When the (311) surface of IrPt3 (space group Pm-3m) (11.7 Å film) is calculated with r2SCAN+D3(BJ), the work function Φ is 5.52 eV. When As_{Se} (next to 1 Mo and 2 Ti) in a sheet of TiMoSe₄ (12.5% As doping) is calculated with hybrid DFT (HSE06) (remark: doubtful), the work function Φ is 5.63 eV. When the (110) face of Y₅Au₄Al (space group P4/mmm) (7.5 Å thick film) is calculated with GAM, the work function Φ is 3.33 eV. When the (100) face of ScNbSi (space group I4/mmm) (5.7 Å thick film) is calculated with hybrid DFT (HSE06), the work function Φ is 3.88 eV. We ran HISS on the (110) face of Rh₄Al (space group I4/m) (12.6 Å thick film) and found that its work function Φ is 4.62 eV. We ran DFT (r2SCAN) on a (100) thin film of YScGa (thickness t ≈ 8 Å (ordered-cell indices), In substitution at the outermost Ga sites) and found that its work function Φ is 4.16 eV. We ran hybrid DFT (HSE06) on the (110) face of V₃Ru (space group Fm3̄m) (6.3 Å thick film) and found that its work function Φ is 4.81 eV. We ran HISS on the (101) face of Ti₃Nb₂Ru₅ (space group P4/mmm) (6.0 Å thick film) and found that its work function Φ is 3.88 eV.